Computed values

cupric oxide (No. 131), under uniaxial strain of -1.2% in the [001] direction by LDA -> electronic density of states near the Fermi level (within about 0.2 eV) 0.539 states/eV per atom, average Fermi velocity 3.106 10⁵ m/s, strain-induced change in total energy 1.163 meV/atom, σ (uniaxial, tension positive) -2.987 GPa